According to B3LYP-D4/C-PCM with no outer waters, aqueous [Zn(H2PO4)3(H2O)3]⁻ (octahedral, singlet, ligand bound by 2 phosphoryl O and 1 phosphoryl OH, protonated at coordinated phosphoryl O and phosphoryl O ×5; ligand, in any protonation state: phosphate) has a shortest Zn–O bond length to the ligand's phosphoryl O atoms of 2.061 angstrom, a longest Zn–O bond to the ligand's phosphoryl groups of 2.113 angstrom, a bond length from Zn to the ligand's phosphoryl OH of 2.246 Å, a length of the shortest Zn–OH₂ bond of 2.114 angstrom and a maximum Zn–O(water) bond length of 2.155 angstrom.